With hybrid DFT (HSE06), we obtain for Si on Hf's site next to interstitial H in HfO2 in Pca21 (charge 0, spin 1/2, about C1 symmetry, nucleus: O with 1 Si at 1.64 Å and 2 Hf at 2.19 to 2.21 Å, 1.64 Å from the atom with the most spin) (remark: this charge is never the stable one; the electron may be partly the host's own; the sign means little, as η is near 1) an e²qQ/h for ¹⁷O of -3.00 MHz and a quadrupole asymmetry parameter of 1.